a-(ZrO2)0.599(La2O3)0.13(HfO2)0.136(TiO2)0.136; r²SCAN+rVV10 (remark: a learned potential made the glass); harmonic cV at 500 K: 0.472 kJ/(kg K); harmonic cV at 600 K: 0.486 kJ/(kg K)